Mn4WNb (P-3m1), +3% biaxial strain in the (0001) plane; r2SCAN+SOC; elastic strain energy 31.32 meV per atom; ⟨σ_∥⟩ (tension positive) 13.12 GPa
CoPtSr2Si2 (P-4m2), +1.6% biaxial strain in the (001) plane; OFR2 (remark: doubtful); elastic strain energy 4.015 meV per atom
CuCaO2 (Cmmm), +1.5% uniaxial strain along [001]; SevenNet-l3i5 (machine-learned potential); elastic strain energy 1.422 meV per atom; uniaxial stress σ (positive in tension) 2.488 GPa
Al2Ga4PSb5 (P3m1), +1.5% uniaxial strain along [1-100]; DFT (r2SCAN); elastic strain energy 1.808 meV per atom; uniaxial stress σ (positive in tension) 1.434 GPa
AlCo4Ti5 (P4/mmm), -3% biaxial strain in the (110) plane; PET-OMat-S (machine-learned potential); elastic strain energy 18.42 meV per atom; ⟨σ_∥⟩ (tension positive) -7.386 GPa
Mg4RbSb3 (P4/mmm), +1% uniaxial strain along [001]; SevenNet-0 (machine-learned potential); elastic strain energy 0.181 meV per atom; uniaxial stress σ (positive in tension) 0.166 GPa
TlAgNa2F6 (R3), -3% biaxial strain in the (11-20) plane; DFT (r2SCAN); elastic strain energy 5.056 meV per atom; ⟨σ_∥⟩ (tension positive) -1.591 GPa
Ag7Cu (P4/mmm), -2% biaxial strain in the (110) plane; EAM (force field); elastic strain energy 4.094 meV per atom; ⟨σ_∥⟩ (tension positive) -2.103 GPa
germanium (P4_32_12), +3% biaxial strain in the (100) plane, other dimensions held; GFN1-xTB (tight binding); elastic strain energy 15.86 meV per atom; ⟨σ_∥⟩ (tension positive) 3.492 GPa
SnHgAg2Se4 (Pmn2_1), -2% uniaxial strain along [001]; SOGGA; elastic strain energy 1.949 meV per atom; uniaxial stress σ (positive in tension) -1.140 GPa
Nb (Im-3m), +1.8% shear strain between [110] and [001]; GFN1-xTB (tight binding); elastic strain energy 0.655 meV per atom; σ_shear 0.673 GPa
Ti6O (P-31m), -1.2% biaxial strain in the (11-20) plane; PET-MAD-S 1.6 (machine-learned potential); elastic strain energy 2.954 meV per atom; ⟨σ_∥⟩ (tension positive) -2.562 GPa
MgHg2STe2 (I-4m2), -1% biaxial strain in the (110) plane; GAM; elastic strain energy 0.877 meV per atom; ⟨σ_∥⟩ (tension positive) -0.367 GPa
ordered LiAuSe0.5S0.5 (C2/m), +1% biaxial strain in the (010) plane; PET-MAD-S 1.6 (machine-learned potential); elastic strain energy 0.719 meV per atom; ⟨σ_∥⟩ (tension positive) 0.444 GPa
ordered Sn0.5Ge0.5Se (R-3m), +2% uniaxial strain along [11-20]; mBEEF; elastic strain energy 1.745 meV per atom; uniaxial stress σ (positive in tension) 1.337 GPa
BiNbO4 (Cmc21), +1.5% biaxial strain in the (001) plane, other dimensions held; MACE-MPA-0 (machine-learned potential); elastic strain energy 4.701 meV per atom; ⟨σ_∥⟩ (tension positive) 3.369 GPa